Calculated properties

niobium pentafluoride in P4/n, at p = 6 GPa by HSE06+D3 → change in volume -18.55 %
Ga2GeN in P63/mmc, at 9 GPa by r²SCAN → change in volume -6.800 %
PbSn2ZnTe4 in P4mm, at 6 GPa by r²SCAN → change in volume -11.07 %
TiMnO3 in R3c, at 5 GPa by r²SCAN → change in volume -2.618 %
Al4AgCo3 in P4/mmm, at p = 6 GPa by r²SCAN → change in volume -3.513 %
VMo3S8 in P-6m2, at p = 3 GPa by rev-vdW-DF2 → change in volume -5.266 %
PbSrTi2O6 in P4/mmm, at 2 GPa by r²SCAN → change in volume -1.020 %
TiAgLaO4 in P4/nmm, at p = 9 GPa by HSE06 → change in volume -5.971 %
SnZr4C2Sb in P-6m2, at p = 9 GPa by r²SCAN → change in volume -5.632 %
Ti2VSi3C6 in P3m1, at p = 4 GPa by r²SCAN → change in volume -1.937 %
AlGa2N2P in P3m1, at p = 15 GPa by r²SCAN → change in volume -8.661 %
Y3C in R-3m, at 1.5 GPa by r²SCAN → change in volume -2.569 %
Ta2TiNb2C5 in R3m, at p = 2 GPa by r²SCAN → change in volume -0.639 %
Ru2Al3 in I4/mmm, at 2.5 GPa by r²SCAN → change in volume -1.237 %
Sc2GeO4 in R-3m, at 3 GPa by r²SCAN → change in volume -5.417 %
MoTiCN in R3m, at p = 9 GPa by r²SCAN → change in volume -2.722 %
AlBNSb in P3m1, at p = 6 GPa by r2SCAN+rVV10 → change in volume -6.396 %
Al2AuCuSe4 in I-4, at p = 1 GPa by HSE06 → change in volume -1.450 %
Ni2CoRuSi8 in R-3m, at p = 9 GPa by r²SCAN → change in volume -4.334 %
NiFr2H4 in I4/mmm, at p = 1.5 GPa by HSE06 → change in volume -9.615 %
CoGaF6 in R-3, at p = 5 GPa by r²SCAN → change in volume -8.741 %
Al2MoTi3 in P4/mmm, at p = 2 GPa by r²SCAN → change in volume -1.454 %
BiOF in R-3m, at 3 GPa by HSE06 → change in volume -3.640 %
ZrMgTe2 in P63/mmc, at p = 1 GPa by HSE06 → change in volume -1.377 %
Nb2AuCuAg4Te8 in I-4m2, at p = 1.5 GPa by HSE06 → change in volume -6.008 %
Al3In4P4As3 in R3m, at p = 0.5 GPa by r²SCAN → change in volume -0.543 %
ordered MoReS3.5Se0.5 in P3m1, at p = 0.5 GPa by r2SCAN+D3(BJ) → change in volume -1.226 %
Fe2Ni3Ge in P-3m1, at 3 GPa by PBEsol → change in volume -1.565 %
ZnSc2GdN in P4/mmm, at p = 2.5 GPa by PBEsol → change in volume -2.349 %
Ti3S4SeTe in P3m1, at p = 8 GPa by r2SCAN+D3(BJ) → change in volume -12.78 %
C6H10O3 in P32, at p = 2 GPa by r2SCAN+D3(BJ) (remark: doubtful: two programs disagree under rVV10) → change in volume -10.56 %
Cr2B in I4/mcm, at 1.5 GPa by r²SCAN → change in volume -0.471 %